Computed values

According to DFT-r2SCAN, Hf2Ir (No. 140) has a permittivity at 633 nm (ε1) of 1.0 and a permittivity at 633 nm (ε2) of 16.
According to DFT-r2SCAN, Ca3Cu2Si4O14 (No. 15) has a net moment of 0.00 μB/atom.
At the DFT-r2SCAN level, NaCd2PuO6 (R3) shows a hole mass (in the ab plane) of 2.3 m_e and a hole mass (along c) of 2.2 m_e.
At the r2SCAN+rVV10 level, AgInTeS (No. 9) shows an electrons per atom (filled shells, Ag 4d) of 9.9, a band centre from the valence band top (filled shells, Ag 4d) of -3.47 eV, an electrons per atom (filled shells, In 5s) of 1.0, a band centre from the valence band top (filled shells, In 5s) of -6.38 eV, an electrons per atom (filled shells, In 5p) of 1.6 and an electrons per atom (filled shells, Te 5s) of 1.7.